LuInScAlO6 (R3) by SCAN (remark: doubtful: it includes the strain energy of another functional's geometry) => E_mix (ref. Lu2ScAlO6 and In2ScAlO6, both R3) -1.100 meV atom⁻¹